Simulation summary

[PBEsol] α-cristobalite SiO2(101) with 2.4 OSiMe3 and 2.4 OH per nm², band of the rock of CH3 bonded to Si (mixed with the antisymmetric Si-C stretch of CH3 bonded to Si; motion of the slab's own bonds; the 2nd highest in wavenumber of 3 such; 6 modes per cell) at the reacting site after the step O-H* + SiMe3(NMe2) → O-SiMe3* + HNMe2, 1.6 nm² cell (remark: not checked against measurements; one of several forms of this termination; the product may have lower forms; less sure, as it couples to atoms that were held): infrared intensity (per cell, field normal to the surface) = 29 km/mol